tetragonal SiGe4C in I-4m2, at 3 GPa by HISS => volume 17.5 Å³/atom